Computed values

| formula | symmetry | system | method | remark | result |
|---|---|---|---|---|---|
| Mo₄Nb₄W₃ | - | (110) surface slab, film thickness ~9 Å, plane indexed on the ordered lattice, Co replacing the outermost W atoms | HSEsol | doubtful | WF 4.12 eV |
| BBaPd₄ | Pnma | (001) surface plane, 11.9 Å thick | HSE | doubtful: it includes the strain energy of another functional's geometry | surface energy per unit area 0.85 J/m² |
| Ca₂O₅STi₂ | Fmm2 | - | MACE-MPA-0 (machine-learned potential) | - | enthalpy of formation -3.00 eV/atom |
| B₂CCoRhY | I-4m2 | - | r²SCAN | - | atomic volume 11.4 Å^3/atom |
| Ge₂LaNi₂Zr | P-3m1 | - | PET-OMat-S (machine-learned potential) | - | bulk modulus K 103 GPa |
| AgCu2Sn4 | - | (10-11) film, about 7 Å thick (on the ordered crystal's own axes), with In for the outermost Sn | optPBE-vdW | doubtful | N(E) within ~0.2 eV of EF 0.549 states/eV per atom |
| Fe2PtAl3 | P4/mmm | neutral Al vacancy (14-fold site), 24-atom cell | GGA-PBEsol | - | mean radial shift ⟨Δr⟩ of the defect's first neighbours (negative if inward) -0.050 Å; largest atomic shift in the host crystal 0.232 Å |
| Ga₂Pt₄Sr | P4₂/mnm | (001) surface plane, 10.0 Å thick | HSE | doubtful: it includes the strain energy of another functional's geometry | surface energy per unit area 1.44 J/m² |